| Formula | Case | Theory | Remark | Result |
|---|---|---|---|---|
| amorphous SiO2 with 4.1 OH per nm² | etch step (*O)3SiF + PF3(g) → (*O)2SiF2 + *OPF2 (PF3 breaking the Si-O back bond), at the Si that starts bonded to F at 1.58, O at 1.60, O at 1.61 and O at 1.63 Å, whose 1.63 Å bond breaks, 1.45 nm² cell | RPBE//r²SCAN+rVV10 | r2SCAN+rVV10 missed its lab check on barriers; one patch of a glass that a learned potential made; one site of one small amorphous model; the reference surface relaxed to a lower form; the surface is metastable, as it has a lower form | activation energy from the adsorbed state 2.21 eV; ETS (relative to separated reactants) 2.50 eV; reverse barrier height 3.20 eV; largest energy rise from any state to a later one on the reaction profile (overall barrier) 2.50 eV |
| bare platinum(111) | reaction Mo(PhEt)2 → C16H19Mo* + H* (by C-H scission; Mo(PhEt)2 = bis(ethylbenzene)molybdenum), 1.07 nm² cell | r²SCAN+rVV10 | this method missed its lab check on barriers; crowded by its periodic images; the adsorbed molecule has a nearly broken bond | activation barrier from the adsorbed state 1.10 eV |